| Compound | Symmetry | Theory | Result |
|---|---|---|---|
| HfZn8 | I4/mmm | MACE-MPA-0 (machine-learned potential) | Hill shear modulus 34.28 GPa; VRH-averaged elastic modulus E 91.08 GPa; second-order elastic constant C11 132.6 GPa; second-order elastic constant C12 60.78 GPa; second-order elastic constant C13 67.78 GPa; second-order elastic constant C33 139.9 GPa |
| Rb2LiLuCl6 | Fm-3m | DFT (PBEsol) | Hill shear modulus 13.18 GPa; VRH-averaged elastic modulus E 33.47 GPa; second-order elastic constant C11 40.69 GPa; second-order elastic constant C12 16.04 GPa |
| Pd3NiSi3Ge | Pm | PET-OMat-S (machine-learned potential) | Hill shear modulus 51.51 GPa; VRH-averaged elastic modulus E 137.7 GPa; highest Γ-point phonon frequency of the simulation cell 382.1 cm-1; formation energy referenced to the Pm phases of Pd3NiGe4 and Pd3NiSi4 4.023 meV/atom; ν_VRH 0.336; longitudinal sound velocity vl (polycrystalline) 5.265 km/s |
| CaMgSc2Zn4 | R-3m | SevenNet-0 (machine-learned potential) | Hill shear modulus 19.80 GPa; VRH-averaged elastic modulus E 53.49 GPa; second-order elastic constant C11 95.82 GPa; second-order elastic constant C12 52.03 GPa; second-order elastic constant C13 45.84 GPa; second-order elastic constant C33 69.66 GPa |
| PtCu5 | P2/m | MEAM (force field) | Hill shear modulus 48.44 GPa; VRH-averaged elastic modulus E 131.7 GPa; ν_VRH 0.359; longitudinal sound velocity vl (polycrystalline) 4.400 km/s; transverse sound velocity vt of the polycrystalline aggregate 2.064 km/s; Debye temperature ΘD from the average sound velocity 298.2 K |
| ZnAlAsS | Cm | PET-OMat-S (machine-learned potential) | Hill shear modulus 35.89 GPa; VRH-averaged elastic modulus E 90.82 GPa; ν_VRH 0.265; longitudinal sound velocity vl (polycrystalline) 5.458 km/s; transverse sound velocity vt of the polycrystalline aggregate 3.086 km/s; Debye temperature ΘD from the average sound velocity 364.9 K |
| Ga6Al2N7P | P3m1 | MACE-MPA-0 (machine-learned potential) | Hill shear modulus 81.05 GPa; VRH-averaged elastic modulus E 203.9 GPa; second-order elastic constant C11 255.1 GPa; second-order elastic constant C12 87.88 GPa; second-order elastic constant C13 71.51 GPa; second-order elastic constant C33 291.7 GPa |
| WCo5Pt6 | Cmmm | EAM (force field) | Hill shear modulus 66.52 GPa; VRH-averaged elastic modulus E 182.7 GPa; ν_VRH 0.373; longitudinal sound velocity vl (polycrystalline) 4.404 km/s; transverse sound velocity vt of the polycrystalline aggregate 1.981 km/s; Debye temperature ΘD from the average sound velocity 279.6 K |
| PtSCl2 | P-1 | rev-vdW-DF2 | Hill shear modulus 11.94 GPa; VRH-averaged elastic modulus E 30.20 GPa; ν_VRH 0.265 |
| Nb4ZnSi | P4/mcc | PET-OMAD-S (machine-learned potential) | Hill shear modulus 76.63 GPa; VRH-averaged elastic modulus E 198.6 GPa; second-order elastic constant C11 241.7 GPa; second-order elastic constant C12 119.3 GPa; second-order elastic constant C13 131.6 GPa; second-order elastic constant C33 212.2 GPa |
| BeAg2GeS4 | I-4 | DFT (PBEsol) | Hill shear modulus 24.01 GPa; VRH-averaged elastic modulus E 65.15 GPa; second-order elastic constant C11 102.8 GPa; second-order elastic constant C12 68.38 GPa |
| Ag3Sb | P6_3/mmc | MACE-MPA-0 (machine-learned potential) | Hill shear modulus 17.51 GPa; VRH-averaged elastic modulus E 48.61 GPa; second-order elastic constant C11 94.26 GPa; second-order elastic constant C12 63.30 GPa; second-order elastic constant C13 60.15 GPa; second-order elastic constant C33 97.30 GPa |